Calculated properties

Task: estimate the PET-OMAD-S (machine-learned potential) result for Sc2GaN3 (P-3m1).
Answer: G_VRH 104.3 GPa, Young's modulus (Voigt–Reuss–Hill average) 267.8 GPa, elastic constant C11 403.0 GPa, elastic constant C12 125.6 GPa, elastic constant C13 100.2 GPa and elastic constant C33 401.0 GPa

Task: estimate the PET-MAD-S 1.6 (machine-learned potential) result for Zn2SiGeN4 (#7).
Answer: G_VRH 112.2 GPa, Young's modulus (Voigt–Reuss–Hill average) 281.4 GPa, largest normal-mode wavenumber at the simulation cell's Brillouin-zone center 860.2 cm-1, energy relative to the composition-weighted average of ZnSiN2 and ZnGeN2 in their Pna21 forms 4.299 meV/atom, ν_H 0.254 and polycrystalline longitudinal elastic wave velocity v_l 7.844 km/s

Q: What does MACE-MPA-0 (machine-learned potential) give for SrCaMn4P4 (Cmmm) (remark: doubtful: it relaxed to a cell whose proportions differ from the given one's by over 8%)?
A: The G_VRH is 41.62 GPa, the Young's modulus (Voigt–Reuss–Hill average) is 106.8 GPa, the largest normal-mode wavenumber at the simulation cell's Brillouin-zone center is 350.1 cm-1, the energy relative to the composition-weighted average of CaMn2P2 and SrMn2P2 in their I4/mmm forms is 21.22 meV/atom, the ν_H is 0.282 and the polycrystalline longitudinal elastic wave velocity v_l is 5.383 km/s.

Task: estimate the PET-OMAD-S (machine-learned potential) result for CdAlSbSe (#160).
Answer: G_VRH 20.67 GPa, Young's modulus (Voigt–Reuss–Hill average) 54.49 GPa, elastic constant C11 82.01 GPa, elastic constant C12 34.94 GPa, elastic constant C13 31.46 GPa and elastic constant C33 89.70 GPa

Q: What does PBEsol give for Ge2Al3GaO8 (#1)?
A: The G_VRH is 28.17 GPa, the Young's modulus (Voigt–Reuss–Hill average) is 71.07 GPa, the largest normal-mode wavenumber at the simulation cell's Brillouin-zone center is 975.6 cm-1, the energy relative to the composition-weighted average of GeGa2O4 and GeAl2O4 in their Ama2 forms is 2.097 meV/atom, the ν_H is 0.261 and the polycrystalline longitudinal elastic wave velocity v_l is 4.915 km/s.

Task: estimate the PBEsol result for ordered BaSe0.5Te0.5 (#166).
Answer: G_VRH 20.12 GPa, Young's modulus (Voigt–Reuss–Hill average) 50.84 GPa, elastic constant C11 60.89 GPa, elastic constant C12 19.49 GPa and elastic constant C13 27.16 GPa

Q: What does PET-OMat-S (machine-learned potential) give for RbMg4P2Bi (P4/mmm)?
A: The G_VRH is 8.39 GPa, the Young's modulus (Voigt–Reuss–Hill average) is 22.62 GPa, the elastic constant C11 is 69.08 GPa, the elastic constant C12 is 13.37 GPa, the elastic constant C13 is 8.77 GPa and the elastic constant C33 is 35.45 GPa.

Q: What does MACE-MPA-0 (machine-learned potential) give for CdGaAsTe (R3m)?
A: The G_VRH is 18.74 GPa, the Young's modulus (Voigt–Reuss–Hill average) is 49.14 GPa, the elastic constant C11 is 66.10 GPa, the elastic constant C12 is 26.44 GPa, the elastic constant C13 is 28.93 GPa and the elastic constant C33 is 96.09 GPa.